HISS run on Co2PtRh (100) in No. 119, 5.5 Å slab finished: near-Fermi-level density of states (DOS, window half-width ≈ 0.2 eV) = 0.242 states/eV per atom, maximum site-projected spin moment = 2.492 μB
PBEsol+SOC run on AuPdV in No. 107 finished: near-Fermi-level density of states (DOS, window half-width ≈ 0.2 eV) = 0.996 states/eV per atom
r²SCAN run on Bi2CuTi4 (101) in No. 140, 6.5 Å slab finished: near-Fermi-level density of states (DOS, window half-width ≈ 0.2 eV) = 1.308 states/eV per atom
GGA-PBEsol run on Cu2Nb (101) in No. 139, 10.5 Å slab finished: near-Fermi-level density of states (DOS, window half-width ≈ 0.2 eV) = 0.634 states/eV per atom